First-principles data

formula; space group; system; theory; remark; result
the reaction RhCl(CO)2* → Rh(CO)2* + Cl* on Al/Rh-terminated RhAl(110) precovered with 5.9 CH3 per nm²; -; 1.01 nm² cell; rev-vdW-DF2; "this method missed its lab check on clean surfaces' barriers; it may split as it lands; no saddle, as the path falls straight to the products; the top lies below the separated reactants or products"; ΔE_max of the proposed path vs. adsorbed reactant -0.09 eV
a single Ir adatom on monolayer MoS2; -; -; transition-state theory on HSE06//r²SCAN+rVV10; "the same calculation in r2SCAN+rVV10 missed its lab check on barriers; the prefactor is assumed, and may be tenfold off"; "single-path hopping rate in the most favourable direction at 25 °C 1.6e-05 s⁻¹; single-path hopping rate in the most favourable direction at 100 °C 0.068 s⁻¹; single-path hopping rate in the most favourable direction at 250 °C 1000 s⁻¹; single-path hopping rate in the most favourable direction at 400 °C 230000 s⁻¹"
gas-phase dissociation Cu(nacnac)(SMe2) → Cu(nacnac) + Me2S; -; nacnac: N,N'-dimethyl-2,4-pentanediiminato; r²SCAN-D4//ωB97X-D3(BJ); not checked against measurements; BDE(0 K) 1.16 eV
β-Si3N4(0001) with 6.0 F and 6.0 NH per nm²; -; ligand transfer F* + Hacac → acac* + HF, which hands acac to a top Si atom (originally bonded to 3 N and 1 F), 1.50 nm² cell; ωB97M-V//r²SCAN+rVV10 with a CCSD(T) cluster correction; not checked against measurements; "binding energy of the reactant on the surface before reaction (negative if bound) -0.58 eV; net reaction energy including product desorption, relative to the separated reactants 0.38 eV; reaction energy before product desorption, relative to the separated reactants 0.24 eV; E_des of the gaseous product 0.14 eV"
diamond cubic Si; -; Pb at a substitutional site, electrically neutral; PBEsol (partly with r²SCAN force constants) + T-matrix; not checked against measurements; lowest-lying phonon scattering resonance frequency, phase-shift derived, sharp or broad 1.8 THz
a-GaZnO (Ga:Zn = 2:1); -; "O atom (bonded to 3 Ga; to 2 Ga and 1 Zn without the defect; 2.90 Å from the defect) at an O vacancy holding one H (charge +1; as H on metal; the missing O was bonded to 3 Ga; nearest metals Ga at 1.6 Å, Ga at 2.2 Å, Ga at 2.7 Å, Zn at 3.2 Å and Ga at 3.5 Å)"; HSE06 on r²SCAN geometries; "such values missed their lab check; a learned potential made the glass"; NQCC C_Q for ¹⁷O 5.44 MHz
non-crystalline InGaZnO₄; -; reaction Zn-O + NH3 → Zn-NH2 + H-O of one molecule with one Zn-O bond, representative site with a 1.97 Å Zn–O bond, target Zn bound to 5 O, leaving O bound to 1 Ga, 1 Zn and 1 In inclined at 99° and 126° to the bond; rev-vdW-DF2 on r²SCAN+rVV10 geometries; "not checked against measurements; a learned potential made the glass; other bonds change too; the search is unsure in glasses with a metal"; insertion energy of the intact molecule from the gas phase to a site beside the bond in the empty glass 1.11 eV
(2 × 2) reconstruction of H-covered GaP(001); -; "reaction Si2H6(g) + H* → SiH3* + SiH4(g) (exchange with a surface group; the molecule's Si atom bonds to the surface group's H atom, and the rest of the molecule stays on the surface) at a surface P atom, one H on every surface dimer, 1.18 nm² simulation cell"; r²SCAN+rVV10; its k-points omit Γ, so the gap may be too wide; "top of the slab's occupied states referenced to vacuum before the step -5.05 eV; pre-reaction slab LUMO (vs. vacuum) -3.16 eV; slab HOMO energy vs. vacuum after reaction (any gas-phase product removed) -4.86 eV"
bixbyite Y₂O₃; -; Mn substitutional on Y, Y site surrounded by 6 O atoms averaging 2.28 Å away, m_tot(q = +2) = 4 μB, m_tot(q = +1) = 3 μB; HSE06; "the same atoms are lower as another defect; the host also self-traps holes; such barriers missed their lab check, and real ones can be far lower"; hole capture barrier E_b (classical, CCD, initial charge state q = +1) 0.21 eV
4H-SiC; -; O–Be complex (Oᵢ–Be(Si)), lowest-energy structure taken separately for each charge; HSEsol; not checked against measurements; "P_min (q = -2, E_F at VBM), lowest principal value of the elastic dipole tensor P_ij (P > 0 for expansion) 0.5 eV; middle of the three eigenvalues of the elastic dipole P, charge state q = -2, Fermi level pinned at the VBM, P > 0 for expansion 5.4 eV; highest elastic dipole principal value for the defect with charge -2, Fermi level at the top of the valence band (expansion positive) 27.2 eV"
defective α-AlF₃(01-12) surface with one AlF₃ added as an ad-unit; -; added Al atom (originally bonded to 5 F) carrying 2 NH2 (the surface has 2 F fewer), lateral cell area of 1.92 nm²; r²SCAN+rVV10; -; "Bader charge of the Al atom 2.59 e; total ligand charge from Bader analysis -1.55 e; outward displacement of the Al atom 0.08 Å; bond length from the Al atom to its nearest bonded surface atom 1.90 Å; number of unbroken bonds between the Al atom and the surface 2"
Br-adsorbed Cu(111) (θ = 18.2 Br/nm², initially adsorbate-free surface); -; removal of one surface atom as CuBr2(g), lateral cell area of 0.66 nm²; r²SCAN+rVV10; "not checked against measurements; a lower structure may exist; a rebuilt layer, which a real surface needn't reach; an upper bound"; ΔE_rem (minimum over sites found, any ligands supplied by the surface) 1.70 eV
ZrN (zirconium nitride); #225; Sb substitutional on Zr, chemical-potential range limited by precipitation of the pure elements or by vacancies forming spontaneously, without other compounds as competing phases; optB86b-vdW on r²SCAN geometries; not checked against measurements; "Sb impurity formation energy in the Zr-rich limit, referenced to bulk Sb 6.55 eV; Sb impurity formation energy in the N-rich limit, referenced to bulk Sb 3.74 eV"
SiO₂/relaxed Si₀.₅Ge₀.₅(001); -; "O atom (bonded to 2 Si at 1.61 to 1.63 Å with an angle of 136°; 3.3 Å from the defect's centre; 1.4 Å into the amorphous SiO2 from the interface) at a Ge dangling bond (backed by two Si and one Ge) (charge 0; spin moment 1 μB; 0.9 Å into the Si0.5Ge0.5 from the interface) in a stack"; HSE06 ΔSCF; "atoms' shifts narrowly missed their lab check; one small model of the interface; the alloy is an ordered stand-in; the mean of any spin-split line"; O 1s chemical shift relative to the same atom in the absence of the defect -0.04 eV
bare Si₀.₅Ge₀.₅(100)-p(2×2) with asymmetric dimers; -; one impact of a neutral 50 eV Ar atom, θ = 0° from the surface normal, impact parameter b = 0.80 Å (Ge, top layer) and 1.81 Å (Ge, depth 1.5 Å), T_slab = 0 K, depth = 0 at the topmost host atom, negative above; r²SCAN molecular dynamics; one trajectory, not a mean; "increase in potential energy at t = 316.9 fs 26.96 eV; increase in potential energy at t = 652.9 fs 21.77 eV"
Rh(acac)3(ads) + O(ads) → Rh(acac)2(ads) + CH₃C(O)₂CHC(CH₃)O(ads) on Rh(100); -; acac: acetylacetonate; harmonic transition-state theory on r²SCAN+rVV10//rev-vdW-DF2; "the same calculation in rev-vdW-DF2 missed its lab check on barriers; the path may rise further; only an estimate, as no saddle converged"; "200 °C forward rate constant per site at unit coverages, log10(k/s⁻¹) 3.3; 300 °C forward rate constant per site at unit coverages, log10(k/s⁻¹) 4.9; 400 °C forward rate constant per site at unit coverages, log10(k/s⁻¹) 6.1; log10 of the backward rate constant in site⁻¹ s⁻¹ at 300 °C and unit coverages -6.7"